Compound, Space group, System, Theory, Remark, Result
tetragonal Cd3Mg2Te5, I-4m2, -, r²SCAN, -, lowest optical phonon at the zone centre (negative if imaginary) 30.30 cm⁻¹; mean electronic relative permittivity 6.306; long-wavelength refractive index (mean over directions) 2.511
KCaI2Br, P1, -, GGA-PBEsol, -, bulk modulus 14 GPa
orthorhombic AlB4N5, Imm2, 6 GPa, PET-OMat-S (machine-learned potential), -, mean lattice thermal conductivity at 300 K 170.2 W/(m K); mean lattice thermal conductivity at 300 K with a single isotope of each element 191.8 W/(m K)
Ti3GaC, Cmcm, -, HSE, -, energy of formation -0.79 eV/atom
orthorhombic MoLaN3, Pmc21, under uniaxial strain of -0.8% in the [010] direction, GGA-PBEsol, doubtful, mean electronic relative permittivity 15.17; long-wavelength refractive index (mean over directions) 3.894
orthorhombic WTa2CN2, Amm2, -, r²SCAN, -, lattice constant a 2.865 Å; lattice constant b 2.935 Å; lattice constant c 15.22 Å; density 15.20 g/cm³; mean distance to the nearest neighbour 2.214 Å
triclinic GaInAg2SeTe3, P1, 4 GPa, MACE-MPA-0 (machine-learned potential), -, lowest optical phonon at the zone centre (negative if imaginary) 20.85 cm⁻¹
tetragonal GaMoNbSc, P4mm, "biaxial ε∥ = +1%, (110) plane", HSE, -, calculated band gap 0.00 eV
AuCu4Sn3, Pmm2, -, DFT-LDA, -, density of states within about 0.4 eV of the Fermi level 0.374 states/eV per atom
monoclinic Ga3AgLi2O6, C2/m, -, GGA-PBEsol, -, density 5.236 g/cm³; mean distance to the nearest neighbour 1.912 Å; lattice constant a 5.186 Å; lattice constant b 8.979 Å; lattice constant c 6.091 Å; β of the conventional cell 107.3 °
trigonal In3Pd2, P-3m1, under uniaxial strain of -2.4% in the [0001] direction, BLYP, -, volume 22.7 Å³/atom
trigonal GaNaS2, P-3m1, -, r²SCAN, -, volume 18.5 Å³/atom
orthorhombic CrVB2, Amm2, 10 GPa, GGA-PBEsol, -, density of states within about 0.2 eV of the Fermi level 0.526 states/eV per atom; mean Fermi velocity 3.660 10⁵ m/s
TiTa, P21/m, -, GGA-PBEsol, doubtful, electron-phonon coupling constant λ 1.238; electrons' mean free path at 300 K 1.482 nm
tetragonal KHI2, I4/mcm, -, GGA-PBEsol, -, calculated smallest direct gap 3.795 eV
monoclinic GaAlIn2O6, Cm, -, SevenNet-0+D3(BJ) (machine-learned potential), -, bulk modulus 71 GPa